Calculated properties

A C atom (bonded to 2 H, N and C; C-N 1.45 Å, C-C 1.53 Å) of intact adsorbed Hf(NEtMe)4 on bare (100) face of TiN (θ = 0.56 nm⁻²) was studied in r2SCAN on r2SCAN+rVV10 geometries (remark: the hole is probably overscreened in this small cell; a charge-transfer final state, so the main line may lie higher), where its Bader charge of C with the core hole (hole charge included) equals -0.74 e and its ΔN_Bader of the adsorbate (core-hole state minus ground state, overestimates charge transfer) equals 0.69.
the scission by aqueous HF2⁻ of the Hf–N bond in a HfF3-NHHf(OH)3 cluster modeling the oxidized surface of hafnium nitride (with 3 extra explicit water molecules and 1 M etchant, route where the new group first attaches to the metal) was studied in r2SCAN-D4/SMD//B3LYP-D4 (remark: this method missed its lab check; the metal has fewer neighbors than in many solids, so may react far more easily than its film; the metal may hold too few waters; ωB97M-V's barriers on metals are below measured ones; forms with a further bridge, which can be much lower, were left out), where its Gibbs free energy of activation ΔG‡ at 25 °C for the greatest climb from the reactants or any previously reached minimum equals 63.7 kJ mol⁻¹ and its common logarithm of the transition-state theory (TST) rate per bond per second in 1 molar etchant at 25 °C equals 1.6.
A strontium substitutional on hafnium in ZrHfO4 (space group Pc) (overall spin moment 1 μB when the defect charge is -1, 0 μB when it is -2) was studied in HSE06 (remark: one charge is never the lowest (negative U)), where its mass-weighted lattice relaxation ΔQ between the -1 and -2 charge states equals 3.23 amu^½ Å and its largest atomic displacement between the -1 and -2 charge states equals 0.28 angstrom.
Within LAK on r2SCAN geometries, F-43m AlAs containing 6.8×10²⁰ cm⁻³ of Zn_Al defects (3.12% of Al sites) (non-SOC calculation, ordered array of neutral impurities, host at its undoped r2SCAN lattice constants) (remark: the same calculation in HSE06 missed its lab check) is found to have a theoretical energy gap change of the dopant-free host with an equal number of holes in a homogeneous neutralizing background of 0.021 eV, an optical mass of the pristine host at the same hole density with compensating jellium of 0.571 m_e and a bare plasma energy of the undoped host with the same number of holes in jellium of 1.28 eV.
Within ωB97M-V/C-PCM//B3LYP-D4, acid hydrolysis of the B-O bond in B(OH)2-OSi(OH)3 (a borosilicate glass cluster model) with H3O⁺ in aqueous solution (6 additional explicit water molecules, 1 M etchant, associative mechanism) (remark: this method missed its lab check; in ωB97M-V/SMD it lies below a neighboring minimum, so is no barrier from that side; probably too high, as the hydronium must stay beside the bond) is found to have a ΔG‡ of TS2 (2 H transfers) measured from the separated reactants at 25 °C of 56.2 kJ mol⁻¹ and a G(TS3, B-O breaking + H transfer) − G(separated reactants) at 25 °C of 61.2 kJ mol⁻¹.
the gas-phase reaction SiH2I2 + CH3CH(CH3)OH → SiHI2OCH(CH3)2 + H2 was studied in r2SCAN-D4//ωB97X-D3(BJ), where its ΔH_rxn at 298 K equals -108.0 kJ mol⁻¹.
a single Ni adatom on Cu(111) under 1.5% of biaxial compression was studied in r2SCAN+rVV10 (remark: functionals disagree on its spin), where its d(ad–Cu), shortest, most stable site equals 2.34 angstrom, its h_ad at the global-minimum site (zero at the clean surface's outermost atom) equals 1.81 angstrom, its Bader charge in the most favourable adsorption site equals 0.12 e, its absolute Hirshfeld spin moment of the adatom at its most stable site equals 1.06 μ_B and its relative energy of the hcp site with respect to the fcc site equals 0.013 eV.
Within r2SCAN+rVV10, the removal of one surface atom as ZrBr4(g) on initially bare ZrN(100), after adsorbing 4.8 Br per nm² (0.84 nm² cell) (remark: not checked against measurements; an upper bound) is found to have a lowest removal energy found among the sites, with any ligands supplied by the surface of 6.77 eV.
gaseous SnF (name: tin monofluoride) was studied in binary-encounter-Bethe (BEB) theory on G0W0 levels//ωB97X-D3(BJ) (remark: not checked against measurements), where its peak position of the electron-impact ionization cross section equals 66 eV.
A neutral Ga atom on Si's site in 4H-SiC(11-20):H surface (periodic cell with a 1.07 nm² cross section) was studied in r2SCAN+rVV10 (remark: its k-points omit Γ, so the gap may be too wide), where its theoretical gap of the thin slab with its surface states (with Ga in the fifth atomic layer) equals 0.14 eV and its theoretical gap of the thin slab with its surface states (with Ga in the top atomic layer, without that site's H) equals 2.86 eV.
Within r2SCAN on HSE06 geometries, a zinc substitutional paired with the cobalt interstitial in diamond cubic Si (charge 0, spin 1/2, about Cs symmetry, nucleus: Si with 4 Si at 2.36 to 2.39 Å and 1 Co at 2.81 Å, 2.81 Å from the atom with the most spin, mean of 2 alike) (remark: the ground state is unsure; may be spin-contaminated; the isotropic part lacks core polarization) is found to have an isotropic ²⁹Si hyperfine parameter A_iso of -20.7 MHz and an A_dip(²⁹Si) (A∥ = A_iso + 2A_dip) of 2.46 MHz.
the reaction Cu(hfac)(cod)* → Cu(hfac)* + cod* on Al-terminated θ-CuAl2(001) precovered with 3.8 CH3 per nm² (1.83 nm² cell, cod: 1,5-cyclooctadiene, hfac: hexafluoroacetylacetonate) was studied in harmonic transition-state theory on RPBE//rev-vdW-DF2 (remark: the saddle has no imaginary mode on a rigid slab; the surface itself rearranges; the search may have missed a lower arrangement of the layer; may be too fast, as any rise to the separated fragments isn't counted; further bonds break past the saddle), where its log10 of the reactive sticking coefficient at 300 °C, neglecting site blocking by the layer equals -11.3.
Within binary-encounter-Bethe (BEB) theory on G0W0 levels//ωB97X-D3(BJ), gaseous CrO2Br (name: bromodioxochromium) (remark: not checked against measurements) is found to have a σ_ion (total, electron impact, 100 eV) of 9.92 Å², a σ_ion (total, electron impact, 200 eV) of 8.34 Å², a σ_ion (total, electron impact, 500 eV) of 5.17 Å² and a σ_ion (total, electron impact, 1000 eV) of 3.21 Å².
Within PW6B95-D3(BJ)//ωB97X-D3(BJ), the initial complex formed between SiF4 and HN(CH3)2 in the gas phase before protolytic cleavage to SiF3N(CH3)2 and HF (spin multiplicity 1) (remark: not checked against measurements) is found to have a H_rel (298 K, separated reactants as zero) of -54.2 kJ mol⁻¹.
A lithium substitutional on gallium paired with a zinc substitutional on gallium in monoclinic Ga2O3 (ground-state structure at each charge state q) was studied in HSE06 (remark: not checked against measurements), where its V_rel (q = 0) equals 8.2 Å3.
A manganese substitutional on cerium in cubic CeO2 was studied in HSE06, where its shortest Mn–O separation, defect charge -1 equals 1.89 angstrom, its Mn off-site displacement, q = -1 equals 0.92 angstrom, its shortest Mn–O separation, defect charge -3 equals 2.32 angstrom and its Mn off-site displacement, q = -3 equals 0.12 angstrom.
Within PBE0-D3(BJ)/SMD//B3LYP-D4, the aqueous cleavage of the B-O bond of B(OH)F-OSi(OH)3 (a cluster model of borosilicate glass) by HF with H3PO4 (3 further explicit waters, etchant at 1 mol/L, its parts already together, associative path) (remark: this method missed its lab check) is found to have a Gibbs free energy of association of the separated reactants into the reactant complex at 25 °C of 11.1 kJ mol⁻¹, a ΔG_TS1 referenced to the separate reactants (B–F bond making and H transfer, T = 25 °C) of 32.3 kJ mol⁻¹, a relative Gibbs energy of intermediate 1 (adduct, 25 °C, separated reactants = 0) of -9.7 kJ mol⁻¹, a ΔG‡ of TS2 (2 H transfers) measured from the separated reactants at 25 °C of 5.1 kJ mol⁻¹, a relative Gibbs energy of the adduct INT2 (25 °C, separated reactants as zero) of -22.7 kJ mol⁻¹ and a relative Gibbs energy of the post-reaction complex (25 °C, separated reactants as zero) of -19.7 kJ mol⁻¹.
The reaction Ge-S + NH3 → Ge-NH2 + H-S of one molecule with one Ge-S bond in amorphous GeS2 (at one 2.21 Å bond picked as typical, with the attacked Ge bonded to 4 S, and the leaving S to 2 Ge at an angle of 99° to the bond) was studied in r2SCAN+rVV10 (remark: barely checked against measurements; a learned potential made the glass; probably about 0.2 eV too low, to judge by coupled cluster on molecules), where its barrier height ΔE‡ relative to the infinitely separated molecule and glass equals 1.01 eV and its transition-state energy above the molecule's lowest state beside the bond equals 1.70 eV.
the elementary step SiCl4* → SiCl3* + Cl* on TaSi2(10-12) (Si termination) with N(CH3)2 pre-adsorbed at 3.9 per nm² (simulation cell of 1.53 nm² in the surface plane) was studied in harmonic transition-state theory on optB88-vdW//rev-vdW-DF2 (remark: the same calculation in rev-vdW-DF2 missed its lab check on clean surfaces' barriers; the barrier may be too low, as DFT didn't follow the whole path; may be too fast, as any rise to the separated fragments isn't counted), where its log₁₀ of the forward rate constant k_f (s⁻¹) at 200 °C equals 1.0, its log₁₀ of the forward rate constant k_f (s⁻¹) at 300 °C equals 3.1, its log₁₀ of the forward rate constant k_f (s⁻¹) at 400 °C equals 4.6 and its log10 of the reactive sticking coefficient at 300 °C, neglecting site blocking by the layer equals -8.3.
The etch step CHF3(g) → CF2 (on 1 C and 1 Si) + F (on 1 Si) + H (on 1 C) (CHF3 breaking its C-F bond) on bare 4H-SiC(11-20) (1.07 nm² cell) was studied in r2SCAN+rVV10 (remark: other bonds change too), where its q_Bader(Si, reacting atom) at the TS equals 3.02 e, its q_Bader(C, reacting atom) at the TS equals 1.55 e and its q_Bader(F, reacting atom) at the TS equals -0.79 e.
Within r2SCAN ΔSCF on r2SCAN+rVV10 geometries, an O atom (in C10H10LaO3; bonded to 2 O) of the adsorbed product of the step O-La(C5H5)2* + O3 → O-La(C5H5)(C5H5O3)* (earlier: LaCp3 binds at O-H and loses Cp as CpH) on SiO2(101) (α-cristobalite, single SiOH: 4.9 nm⁻²) (θ = 0.61 nm⁻²) (remark: its lab check passed, but had no case like this; the product may have lower forms) is found to have an O 1s core-level shift excluding final-state screening, relative to the same line of the substrate of 2.29 eV.
A Ga atom (neighbours O at 1.81, 1.82, 1.83 and 1.88 Å; nearest metal Zn at 3.12 Å; 2.46 Å from the defect) at interstitial H (charge +1; as a hydroxyl; nearest metals Zn at 2.5 Å, Ga at 2.5 Å, Ga at 2.5 Å, Ga at 2.6 Å and Zn at 2.8 Å) in amorphous Ga-Zn-O with Ga:Zn = 1:1 was studied in LAK ΔSCF on r2SCAN geometries (remark: not checked against measurements; a learned potential made the glass; includes a lasting rearrangement of the glass; without the cell's charged background, about 0.2 eV higher per unit of positive charge), where its ΔBE(Ga 2p) relative to the Ga mean in the defect-free film equals 0.30 eV.
Within harmonic transition-state theory on optB88-vdW//rev-vdW-DF2, HCOOH* → HCO* + OH* on C2H5-precovered Ru(10-15) (5.9 C2H5/nm²) (simulation cell of 1.35 nm² in the surface plane) (remark: the same calculation in rev-vdW-DF2 missed its lab check on clean surfaces' barriers; the layer rearranges into a higher form than its reference, and a lower one may exist; the layer has a lower arrangement that the search missed; the barrier may be too high, as the path starts above the reactants' lowest state; the search may have missed a lower arrangement of the layer) is found to have a log₁₀ of the forward rate constant k_f (s⁻¹) at 200 °C of 6.3, a log₁₀ of the forward rate constant k_f (s⁻¹) at 300 °C of 7.3 and a log₁₀ of the forward rate constant k_f (s⁻¹) at 400 °C of 7.9.
Within HSE06 ΔSCF, an O atom (bonded to 1 Si at 1.59 Å and 1 Hf at 2.08 Å with an angle of 143°; 3.4 Å from the defect's centre; 1.0 Å into the amorphous HfO2 from the interface) at a Si dangling bond (backed by two Si and one O) with P in place of the Si (charge -2; 0.4 Å into the Si from the interface) in a stack of HfO2 on (001) silicon (remark: atoms' shifts narrowly missed their lab check; one small model of the interface; includes a wider rearrangement of the stack) is found to have an E_B(O 1s, with defect) − E_B(O 1s, same atom without defect) of -1.95 eV.
Within DD-RSH-CAM, a boron substitutional on bismuth in rhombohedral Bi2Se3 is found to have a shortest B–Se separation, defect charge 0 of 1.96 angstrom and a B off-site displacement, q = 0 of 1.13 angstrom.
Randomly placed Zr atoms on Ti sites in TiSi2 (space group Fddd) (6.2 per 100 lattice sites, or 19% of the Ti sites) was studied in LDA on PBEsol geometries, where its N(E_F) equals 0.38 states/(eV atom).
An In atom (with a share of the trapped electrons; neighbours O at 2.10, 2.29, 2.37 and 2.45 Å; H at 2.22 Å; nearest metal Ga at 2.71 Å; 1.76 Å from the defect) at an O vacancy with one H 2.8 Å away (charge -1; as H on metal; the missing O was bonded to 2 In and 2 Ga; the metals nearest to the vacant site are In at 1.8 Å, Ga at 1.9 Å, In at 2.2 Å, Ga at 2.5 Å and Ga at 3.6 Å) in amorphous In-Ga-O with In:Ga = 2:1 was studied in r²SCAN (remark: such values missed their lab check, which had only other elements; a learned potential made the glass; metals trap two of the electrons, and in HSE06 such forms are almost never as stable as charge +1; includes a lasting rearrangement of the glass), where its ¹¹⁵In nuclear quadrupole coupling constant (C_Q) equals -430 MHz and its quadrupole asymmetry parameter η equals 0.21.
An O atom (bonded to 3 Hf at 2.04 to 2.26 Å; 4.1 Å from the defect's centre; 4.2 Å into the amorphous HfO2 from the interface) at an O vacancy (charge +2; 0.5 Å into the amorphous HfO2 from the interface) in a stack of amorphous HfO2 on amorphous Al2O3 was studied in r2SCAN ΔSCF on HSE06 geometries (remark: atoms' shifts narrowly missed their lab check; one small model of the interface; includes a wider rearrangement of the stack; atoms move off their sites), where its E_B(O 1s, with defect) − E_B(O 1s, same atom without defect) equals 1.14 eV.
La on Si's site with added H near the interface of nitrided SiO2 on the polar faces of 4H-SiC (2.9 Å into the 4H-SiC from interface 1, the Si face, (0001), of 4H-SiC against nitrided SiO2) was studied in HSE06 (remark: one site in one model; not checked against measurements), where its energy to release H into an interstitial site 4.9 Å into 4H-SiC, Fermi level at the 4H-SiC valence-band maximum equals 0.35 eV, its H trapping energy relative to the H interstitial 4.9 Å into 4H-SiC (positive = bound), E_F at the gap center of 4H-SiC equals 1.52 eV and its ΔE_b (positive if bound) with respect to H_i 4.9 Å deep in the 4H-SiC, E_F = E_CBM(4H-SiC) equals -0.48 eV.
Within PBEsol, a perovskite cell of 8 CaTiO3 units with co-substitution of 1 Ca by La and 1 Ti by Sc (one special quasirandom structure, stress-free geometry, space group P1, pseudocubic a ≤ b ≤ c, mechanically clamped single domain at 0 K) (remark: the same calculation in r2SCAN+rVV10 missed its lab check; the perovskite cell's tilts and polarity may come from its cation order; functionals disagree on how polar it is; seems to include a switch that may be irreversible; the cell is polar, so this may be a frozen ferroelectric's response; r2SCAN+rVV10 overestimates undoped CaTiO3's permittivity) is found to have an a-axis large-signal dielectric constant κ for a ±1 MV/cm field swing of 157, an induced dipole moment per unit volume along a at 1 MV/cm (stiffer bias polarity) of 11.94 μC/cm2, a volumetric energy density on charging to 1 MV cm⁻¹ in the dielectrically stiffer sense along a of 5.14 J/cm³, a field-induced polarization along a at 1 MV/cm (softer sense) of 15.71 μC/cm2 and an a-axis stored energy density U at 1 MV/cm for the softer polarity of 4.58 J/cm³.
Within rev-vdW-DF2, a 2-atom Mg cluster on clean beta-phase Si3N4(0001) (lowest-energy structure found, unreacted with the surface) (remark: the same calculation in r2SCAN+rVV10 missed its lab check; the intact adatom is only metastable; a cluster changed between flat and heaped in this method; the surface is metastable, as it has a lower form) is found to have a binding energy per atom relative to isolated adatoms (positive = bound) of 0.07 eV and a detachment energy of one atom to an isolated adatom of 0.15 eV.
Within HSE06, an arsenic substitutional on nitrogen paired with a manganese substitutional on gallium in wurtzite GaN (space group P63mc) (charge +2, spin 1, about C3v symmetry, nucleus: N with 1 Mn at 1.81 Å and 3 Ga at 2.01 to 2.03 Å, 1.81 Å from the atom with the most spin, mean of 3 alike) is found to have a nitrogen-14 hyperfine interaction tensor eigenvalue closest to zero of 0.57 MHz, a ¹⁴N principal hyperfine coupling constant (middle by magnitude) of -4.30 MHz, a ¹⁴N hyperfine A-tensor eigenvalue with the largest absolute value of -9.97 MHz and a core contribution to A_iso(¹⁴N) of 3.00 MHz.